First-principles data

Crystal  Space group  Case  Theory  Result
Sr2CdSi  Amm2  -  HSE06  density of electronic states g(E) within roughly 0.2 eV on either side of the Fermi level 0.457 states/eV per atom; Fermi velocity averaged over the Fermi surface 3.233 10⁵ m/s; polycrystalline shear modulus in the Voigt-Reuss-Hill approximation 21.19 GPa; Young's modulus E in the Hill approximation 52.19 GPa; polycrystalline Poisson's ratio ν (Hill average) 0.232; aggregate compressional wave velocity V$_P$ 3.862 km s⁻¹
HfZr$_2$Al  P4/mmm  -  HSE06  density of electronic states g(E) within roughly 0.2 eV on either side of the Fermi level 0.684 states/eV per atom; polycrystalline shear modulus in the Voigt-Reuss-Hill approximation 64.76 GPa; Young's modulus E in the Hill approximation 161.1 GPa; stiffness matrix element C11 164.6 GPa; stiffness matrix element C12 72.46 GPa; stiffness matrix element C13 76.56 GPa
Fr2AuCl5  P4/mmm  on the lattice of Fr2CuCl5  v2-sregTM  density of electronic states g(E) within roughly 0.2 eV on either side of the Fermi level 0.460 states/eV per atom
W3Si4  I4/mmm  -  optPBE-vdW  density of electronic states g(E) within roughly 0.2 eV on either side of the Fermi level 0.186 states/eV per atom